r²SCAN+rVV10 run on S2Se2SiSr2 [P21/m], T = 300 K finished: phonon frequency at 50% of cumulative κ_lat (grain size 100 nm) = 42 cm⁻¹, phonon frequency at 90% of cumulative κ_lat (grain size 100 nm) = 181 cm⁻¹
r²SCAN+rVV10 run on InSnSe [P-3m1], at 300 K finished: phonon frequency at 50% of cumulative κ_lat (grain size 100 nm) = 45 cm⁻¹, phonon frequency at 90% of cumulative κ_lat (grain size 100 nm) = 72 cm⁻¹
DFT-r2SCAN run on O9Pt3Sr2 [I23], T = 600 K finished: phonon frequency at 50% of cumulative κ_lat (grain size 100 nm) = 46 cm⁻¹, phonon frequency at 90% of cumulative κ_lat (grain size 100 nm) = 149 cm⁻¹
DFT-r2SCAN run on GaNiS2 [I212121], T = 600 K finished: phonon frequency at 50% of cumulative κ_lat (grain size 100 nm) = 64 cm⁻¹, phonon frequency at 90% of cumulative κ_lat (grain size 100 nm) = 130 cm⁻¹
DFT-r2SCAN run on B2Ba2MgO6 [R-3m], T = 600 K finished: phonon frequency at 50% of cumulative κ_lat (grain size 100 nm) = 92 cm⁻¹, phonon frequency at 90% of cumulative κ_lat (grain size 100 nm) = 305 cm⁻¹
DFT-r2SCAN run on BaNd2O5Zn [I4/mcm], T = 600 K finished: phonon frequency at 50% of cumulative κ_lat (grain size 100 nm) = 64 cm⁻¹, phonon frequency at 90% of cumulative κ_lat (grain size 100 nm) = 256 cm⁻¹
DFT-r2SCAN run on GdO2Rb [R-3m], T = 300 K finished: phonon frequency at 50% of cumulative κ_lat (grain size 100 nm) = 90 cm⁻¹, phonon frequency at 90% of cumulative κ_lat (grain size 100 nm) = 176 cm⁻¹
DFT-r2SCAN run on Ba3NaO6Pa [R-3c], T = 300 K finished: phonon frequency at 50% of cumulative κ_lat (grain size 100 nm) = 50 cm⁻¹, phonon frequency at 90% of cumulative κ_lat (grain size 100 nm) = 393 cm⁻¹
DFT-r2SCAN run on LaO7TaY2 [Cmcm], T = 300 K finished: phonon frequency at 50% of cumulative κ_lat (grain size 100 nm) = 82 cm⁻¹, phonon frequency at 90% of cumulative κ_lat (grain size 100 nm) = 294 cm⁻¹
r²SCAN+U run on CaMnO6Sb [P-31c], T = 600 K finished: phonon frequency at 50% of cumulative κ_lat (grain size 100 nm) = 78 cm⁻¹, phonon frequency at 90% of cumulative κ_lat (grain size 100 nm) = 168 cm⁻¹
r²SCAN+rVV10 run on SbSrZn [C2/m], T = 300 K finished: phonon frequency at 50% of cumulative κ_lat (grain size 100 nm) = 48 cm⁻¹, phonon frequency at 90% of cumulative κ_lat (grain size 100 nm) = 104 cm⁻¹
r²SCAN+rVV10 run on AsGeSe [C2/m], T = 300 K finished: phonon frequency at 50% of cumulative κ_lat (grain size 100 nm) = 62 cm⁻¹, phonon frequency at 90% of cumulative κ_lat (grain size 100 nm) = 117 cm⁻¹
DFT-r2SCAN run on B2Na2O10TeTm2 [P21/c], T = 600 K finished: phonon frequency at 50% of cumulative κ_lat (grain size 100 nm) = 64 cm⁻¹, phonon frequency at 90% of cumulative κ_lat (grain size 100 nm) = 394 cm⁻¹
DFT-r2SCAN run on gamma-BeF4Na2 [Pnma], T = 300 K finished: phonon frequency at 50% of cumulative κ_lat (grain size 100 nm) = 73 cm⁻¹, phonon frequency at 90% of cumulative κ_lat (grain size 100 nm) = 177 cm⁻¹
r²SCAN+rVV10 run on Cu3Se2TaTe2 [Cmm2], T = 300 K finished: phonon frequency at 50% of cumulative κ_lat (grain size 100 nm) = 40 cm⁻¹, phonon frequency at 90% of cumulative κ_lat (grain size 100 nm) = 70 cm⁻¹
r²SCAN+rVV10 run on Fe4TeSe3 [Amm2], at 300 K finished: phonon frequency at 50% of cumulative κ_lat (grain size 100 nm) = 50 cm⁻¹, phonon frequency at 90% of cumulative κ_lat (grain size 100 nm) = 134 cm⁻¹
DFT-r2SCAN run on zircon-type AsO4Sc, T = 600 K finished: phonon frequency at 50% of cumulative κ_lat (grain size 100 nm) = 117 cm⁻¹, phonon frequency at 90% of cumulative κ_lat (grain size 100 nm) = 308 cm⁻¹
r²SCAN+rVV10 run on GeMg2Se4 [I-42m], T = 300 K finished: phonon frequency at 50% of cumulative κ_lat (grain size 100 nm) = 45 cm⁻¹, phonon frequency at 90% of cumulative κ_lat (grain size 100 nm) = 133 cm⁻¹
DFT-r2SCAN run on CaRh2O4 [Fd-3m], at 300 K finished: phonon frequency at 50% of cumulative κ_lat (grain size 100 nm) = 108 cm⁻¹, phonon frequency at 90% of cumulative κ_lat (grain size 100 nm) = 248 cm⁻¹
r²SCAN+U run on C6Ca3FeMg2O18 [P-1], T = 300 K finished: phonon frequency at 50% of cumulative κ_lat (grain size 100 nm) = 87 cm⁻¹, phonon frequency at 90% of cumulative κ_lat (grain size 100 nm) = 199 cm⁻¹
DFT-r2SCAN run on Rb2MnH5 [P4/mmm], at 300 K finished: phonon frequency at 50% of cumulative κ_lat (grain size 100 nm) = 53 cm⁻¹, phonon frequency at 90% of cumulative κ_lat (grain size 100 nm) = 142 cm⁻¹
r²SCAN+rVV10 run on CuAu-ordered AlCuSe2, T = 300 K finished: phonon frequency at 50% of cumulative κ_lat (grain size 100 nm) = 46 cm⁻¹, phonon frequency at 90% of cumulative κ_lat (grain size 100 nm) = 124 cm⁻¹
r²SCAN+U run on Ba2FeO6Sc [Fm-3m], T = 600 K finished: phonon frequency at 50% of cumulative κ_lat (grain size 100 nm) = 86 cm⁻¹, phonon frequency at 90% of cumulative κ_lat (grain size 100 nm) = 287 cm⁻¹
DFT-r2SCAN run on GeMgP2 [P-4m2], T = 300 K finished: phonon frequency at 50% of cumulative κ_lat (grain size 100 nm) = 98 cm⁻¹, phonon frequency at 90% of cumulative κ_lat (grain size 100 nm) = 182 cm⁻¹